At the r²SCAN level, LaIr4In6 (I-42m) shows a per-atom electron population of the occupied La(5d) states of 2.1, a La 5d-band center vs. E_F (occupied states) of -2.33 eV, a per-atom electron population of the occupied La(4f) states of 0.2, a La 4f-band center vs. E_F (occupied states) of -1.30 eV, a per-atom electron population of the occupied Ir(5d) states of 8.1 and an Ir 5d-band center vs. E_F (occupied states) of -2.17 eV.
According to r2SCAN+U, LiU3O8 (Amm2) has a per-atom electron population of the occupied U(6d) states of 1.5, a barycentre of the filled part of the U 6d band referenced to the valence band edge E_v of -4.06 eV, a per-atom electron population of the occupied U(5f) states of 2.5, a barycentre of the filled part of the U 5f band referenced to the valence band edge E_v of -1.68 eV, a per-atom electron population of the occupied O(2p) states of 4.6 and a barycentre of the filled part of the O 2p band referenced to the valence band edge E_v of -3.00 eV.
At the r²SCAN level, Ca3Ga2Si (Pnma) shows a per-atom electron population of the occupied Ga(4s) states of 1.5, a Ga 4s-band center vs. E_F (occupied states) of -5.89 eV, a per-atom electron population of the occupied Ga(4p) states of 3.0, a Ga 4p-band center vs. E_F (occupied states) of -1.70 eV, a per-atom electron population of the occupied Si(3p) states of 3.4 and a Si 3p-band center vs. E_F (occupied states) of -2.92 eV.
According to r²SCAN, YAgAu2Ga2 (P-3m1) has a per-atom electron population of the occupied Ga(4s) states of 1.3, a Ga 4s-band center vs. E_F (occupied states) of -6.80 eV, a per-atom electron population of the occupied Ga(4p) states of 2.5 and a Ga 4p-band center vs. E_F (occupied states) of -3.39 eV.
According to r²SCAN, Sr5Ga2Sn (I4/mcm) has a per-atom electron population of the occupied Ga(4s) states of 1.5, a Ga 4s-band center vs. E_F (occupied states) of -5.78 eV, a per-atom electron population of the occupied Ga(4p) states of 3.1, a Ga 4p-band center vs. E_F (occupied states) of -1.17 eV, a per-atom electron population of the occupied Sn(5s) states of 1.7 and a Sn 5s-band center vs. E_F (occupied states) of -6.74 eV.
According to r²SCAN, CaCePt4 (F-43m) has a per-atom electron population of the occupied Ce(5d) states of 2.4, a Ce 5d-band center vs. E_F (occupied states) of -3.14 eV, a per-atom electron population of the occupied Ce(4f) states of 1.2, a Ce 4f-band center vs. E_F (occupied states) of -0.38 eV, a per-atom electron population of the occupied Pt(5d) states of 9.0 and a Pt 5d-band center vs. E_F (occupied states) of -3.43 eV.
At the r²SCAN level, Na3Gd(CO3)3 (Ama2) shows a per-atom electron population of the occupied O(2p) states of 4.8 and a barycentre of the filled part of the O 2p band referenced to the valence band edge E_v of -3.03 eV.
According to r²SCAN, Ti2NbGe (P4/mmm) has a per-atom electron population of the occupied Ge(4p) states of 3.1 and a Ge 4p-band center vs. E_F (occupied states) of -3.00 eV.